According to PBE, a neutral Al vacancy in AlBN2 in P-4m2 (under -1.2% of biaxial strain in the (001) plane, 64-atom cell) has a M_tot per cell of 0.999 Bohr magnetons and a maximum site-projected spin moment of 0.165 Bohr magnetons. At the PBE level, the point defect Ga_Sn (4-fold site) in trigonal SnSi2CGe2 in P3m1 (1 out of 6) (remark: doubtful) shows a M_tot per cell of 0.367 Bohr magnetons and a maximum site-projected spin moment of 0.023 Bohr magnetons. At the LDA level, H substituting for O (site 2 of 3) in GeSi2O6 in C2 (4.17% H) shows a M_tot per cell of 1 Bohr magnetons and a maximum site-projected spin moment of 0.206 Bohr magnetons. According to PBEsol, the point defect Ta_Mo in 2H-molybdenum diselenide in P6_3/mmc (+3.6% (0001) epitaxial strain, dopant fraction 1/8) (remark: doubtful) has a M_tot per cell of 0.014 Bohr magnetons and a maximum site-projected spin moment of 0.003 Bohr magnetons.